Simulation summary

1. oxygen vacancy near the interface of germanium (001) with Al2O3, 0.4 Å into the amorphous Al2O3 from interface 1, the upper (001) face of Ge against Al2O3, at a site bonded to 1 Al + 2 Ge: HISS (remark: one site in one model; shallow levels aren't counted) most stable charge state over the full Ge bandgap 0.00 e
2. Ge dangling bond (backed by three O) with B in place of the Ge near the interface of GeO2 on Ge(001), 3.6 Å into the amorphous GeO2 from interface 2: DFT-r2SCAN (remark: one site in one model; shallow levels aren't counted) most stable charge state over the full Ge bandgap 0.00 e
3. HfO2/Ge(001) interface with Sb substituting the Ge of a dangling bond backed by two Ge and one O, 0.3 Å into the Ge from interface 2, the lower (001) face of Ge against HfO2: DFT-HSE06 (remark: one site in one model; shallow levels aren't counted) most stable charge state over the full Ge bandgap 0.00 e